Computed values

We ran DFT (r2SCAN) on SrCaY₂In₄ in #166 and found that its field gradient Vzz (Sr) is -0.04 ×10²¹ V/m², its field gradient's asymmetry (Sr) is 0.00, its quadrupole coupling size (Sr) is 0.299 MHz, its highest NQR line (Sr) is 0.050 MHz, its field gradient Vzz (Ca) is 0.05 ×10²¹ V/m² and its field gradient's asymmetry (Ca) is 0.00. We ran DFT (r2SCAN) on CmZnPO in #166 and found that its field gradient Vzz (O) is -1.23 ×10²¹ V/m², its field gradient's asymmetry (O) is 0.04, its quadrupole coupling size (O) is 0.760 MHz and its highest NQR line (O) is 0.228 MHz.